Within DFT (r2SCAN), La5Sn2Si [Pbam] is found to have a calculated band gap with SOC of 0.00 eV.
monoclinic Y4Fe4Al [C2/m, no. 12] was studied in DFT (r2SCAN), where its volume equals 21 Å3/atom.
Within DFT (r2SCAN), orthorhombic LaNi5Al7 [Imm2, no. 44] is found to have a spectral width of the hyperbolic regime of 0.00 eV and an interband ε_2 averaged over 800–2500 nm of 48.
Within r2SCAN+U, Li2NiCr(PO4)2 [P21/m] is found to have an occupation n_2p per O atom of 5.1 and an O 2p-band center vs. VBM (occupied states) of -6.11 eV.